Simulation summary

r2SCAN+D3(BJ) gives neutral antisite tellurium on the antimony sublattice (site 2 of 3) in ScSbSeTe2 (space group P1) (30-atom supercell, referenced to the pure elements) a formation energy of 1.12 eV.

r2SCAN+SOC predicts that neutral antisite molybdenum on the tantalum sublattice (site 3 of 3) in Ta5Mo3 (space group P4/mmm) (in the molybdenum-rich limit, using a cell of 32 atoms) (remark: doubtful: it includes the strain energy of another functional's geometry) has a formation energy of -0.32 eV.

mBEEF gives a neutral Rh vacancy in ScRh3B4 (space group P63/m) (32-atom cell, from the pure elements) (remark: doubtful: it includes the strain energy of another functional's geometry) a formation energy of 3.53 eV.

r2SCAN gives a neutral platinum vacancy in Rh4PtGa5 (space group P4/mmm) (40-atom supercell, referenced to the pure elements) a formation energy of 0.83 eV.